Simulation summary

NiPtS2 (Pmna), temperature: 300
functional: Boltzmann equation in PET-MAD, on a structure that the potential relaxed and DFT didn't
mean LTC at room temperature (phonon Boltzmann equation, machine-learned force field): 29.14 W m⁻¹ K⁻¹
κL along the highest-κL direction (BTE, MLIP, 300 K): 33.29 W m⁻¹ K⁻¹
lowest principal lattice thermal conductivity (LTC) at room temperature from a phonon BTE calculation with a machine learning potential (MLP): 25.12 W m⁻¹ K⁻¹
lattice thermal conductivity anisotropy ratio κ_max/κ_min at room temperature (BTE, machine-learned potential): 1.33
direction-averaged LTC in the isotopically pure limit at room temperature (MLP-based phonon BTE): 29.92 W m⁻¹ K⁻¹
average phonon linewidth-to-frequency ratio at room temperature from the Boltzmann transport equation with a machine-learned interatomic potential: 0.43 %

rhombohedral Hf₂ZrB₄C (R3̄m, rhombohedral)
functional: r²SCAN
E_form: -1.04 eV atom⁻¹